Compound & Space group & System & Functional & Remark & Result \\
\hline
BaSr$_{2}$Ga$_{2}$Si$_{2}$ & - & slab cut parallel to the (010) plane, ca. 12 Å thick, in the ordered crystal's own setting, outermost Ba sites occupied by La & HISS & - & calculated E$_{g}$ 0.00 eV \\
PtPdIn(010) surface & C2/m & 4.1 Å thick layer & PBEsol & - & γ$_{surf}$ 1.55 J/m2 \\
InMnGaF$_{6}$(11$\bar{2}$0) surface & P312 & 8.1 Å thick layer & HISS & - & maximum spin magnetic moment on a single atom 4.477 μ_B \\
RbNa$_{2}$H$_{3}$(100) surface & Immm & 7.6 Å thick layer & HSE06 & - & calculated smallest direct gap 3.604 eV \\
SrRu$_{2}$IrGa$_{4}$ & R$\bar{3}$m & manganese-for-iridium substitution, 1-in-4 replacement & PBEsol & - & near-Fermi-level density of states (DOS, window half-width ≈ 0.4 eV) 0.556 states/eV per atom; spin polarisation in the vicinity of the Fermi level -7.87 %; maximum spin magnetic moment on a single atom 3.092 μ_B \\
LiYMo$_{3}$O$_{8}$ & P3m1 & neutral oxygen monovacancy (next to 1 Li), 26-atom supercell & HSE06 & - & calculated widest DOS gap near the Fermi level E$_{F}$ 1.726 eV; calculated energy gap between occupied and unoccupied states 1.726 eV \\
BaZrPd$_{2}$Sb$_{2}$ & P$\bar{3}$m1 & - & HSE06 & doubtful: it includes the strain energy of another functional's geometry & E$_{form}$ -1.08 eV atom⁻¹ \\
V$_{6}$IrNi & Pm$\bar{3}$ & iron-for-iridium substitution, 1-in-4 replacement & PBEsol & - & ΔE$_{sub}$ 1.06 eV \\
ordered Sc$_{0.5}$Al$_{0.5}$N & Pm & neutral nitrogen monovacancy (site 5 of 8), 32-atom cell, chemical potentials of the pure elements & HSE06 & doubtful: it includes the strain energy of another functional's geometry & defect formation energy 5.62 eV \\
Cd2SnO4 & Pbam & Co substituting for Cd, 1 in 8 & PBEsol & - & ΔE$_{sub}$ 1.71 eV \\
ScAgTe$_{2}$(001) surface & P$\bar{4}$2$_{1}$m & 18.2 Å thick layer & r²SCAN+D3(BJ) & - & conduction band minimum below the vacuum level 4.25 eV \\
Y$_{5}$Ru$_{4}$Ga(110) surface & P4/mmm & 9.6 Å thick layer & HSE06 & doubtful: it includes the strain energy of another functional's geometry & γ$_{surf}$ 1.59 J/m2 \\
Sr3Ga2GeSi & C2 & - & r²SCAN+D3(BJ) & - & near-Fermi-level density of states (DOS, window half-width ≈ 0.4 eV) 0.269 states/eV per atom \\
Cu3Au-type Pt$_{3}$Sn & - & aluminum-for-tin substitution, 1-in-8 replacement & r2SCAN & - & ΔE$_{sub}$ -1.34 eV \\
Ca$_{3}$Ir$_{2}$B & C2/c & neutral calcium-on-iridium antisite defect, 24-atom cell, chemical potentials of the pure elements & HSE06 & doubtful: it includes the strain energy of another functional's geometry & defect formation energy 3.15 eV \\
Pb$_{6}$STe$_{5}$(10$\bar{1}$0) surface & P$\bar{3}$m1 & 7.8 Å thick layer & LDA & - & IP 4.72 eV \\